According to LDA, rhombohedral AlBNSb (R3m, rhombohedral) (remark: doubtful: it includes the strain energy of another functional's geometry) has a ΔHf of -0.3 eV atom⁻¹.